DFT results

[HSE06] HgCdPb₂Se₄ in No. 121: computed band gap Eg = 1.0 eV
[PBEsol] Sr4N2FCl in R-3m: computed band gap Eg = 1.7 eV
[r2SCAN+rVV10] HfTi₄SiN₂ in No. 187: computed band gap Eg = 0.0 eV
[PBE0] Cd₄MgS₄Se in No. 44: computed band gap Eg = 2.9 eV
[v2-sregTM] Ir₃Te₄ in No. 166, -0.8% biaxial strain in the (11-20) plane: computed band gap Eg = 0.0 eV
[HSE06+D3(BJ)] C₁₀H₁₀Br₂N₂ in No. 2, at 3 GPa: computed band gap Eg = 2.0 eV
[HSE03] CoV in No. 221, -1.5% uniaxial strain along [111]: computed band gap Eg = 0.0 eV
[HSE06] Ir₅Nb₂Ta₂ in No. 71: computed band gap Eg = 0.0 eV
[HSE06] InSb in P63/mmc: computed band gap Eg = 0.0 eV; vs experiment: InSb (cubic, F-43m): band gap = 0.18 eV (300 K)
[HSE06] SnMgSi₂O₆ in No. 148, R3 order with 75% unlike pairs: computed band gap Eg = 3.6 eV
[r2SCAN] ZrHfIn₂F₁₀ in No. 8: computed band gap Eg = 3.7 eV
[r2SCAN] Rh₈Ge in No. 139, +1.5% biaxial strain in the (110) plane: computed band gap Eg = 0.0 eV
[GW (G₀W₀@r2SCAN)] Sn₆SSeTe₄ in No. 8 (remark: doubtful): computed band gap Eg = 0.3 eV
[v2-sregTM] TiNiCu4Al2 in Pmmm, +2% biaxial strain in the (010) plane: computed band gap Eg = 0.0 eV
[r2SCAN] SnPb₄S₃Se₂ in No. 139, -1% uniaxial strain along [110]: computed band gap Eg = 0.3 eV
[r2SCAN+D3(BJ)] ZrTaSTe3 in P3m1, +1.5% biaxial strain in the (0001) plane: computed band gap Eg = 0.0 eV